At the r2SCAN level, YCu2 on Ge(110) shows an interfacial energy γ of -0.72 J m⁻².